Calculated properties

underdense amorphous InGaZnO4 of density 4.75 g/cm³, O atom (of a hydroxyl; neighbours Ga at 1.85 Å (which has 4 O), In at 2.40 Å (5 O), In at 2.46 Å (5 O); H at 1.009 Å; 1.01 Å from the defect) at interstitial H (charge -1; as a hydroxyl; nearest metals Ga at 2.4 Å, Zn at 2.5 Å, In at 2.5 Å, Zn at 3.0 Å and In at 3.0 Å) by HSE06 ΔSCF on r2SCAN geometries (remark: a learned potential made the glass; it may ionize in a larger cell; metals trap two of the electrons, and in HSE06 such forms are almost never as stable as charge +1; without the cell's charged background, about 0.2 eV higher per unit of positive charge) -> core-level O 1s binding-energy shift (relative to its element's mean in the defect-free film) 1.16 eV